{"formula": "CrCoSi", "sg": "Pnma", "xc": "r2SCAN meta-GGA", "shear modulus [GPa]": 125, "Young's modulus [GPa]": 301}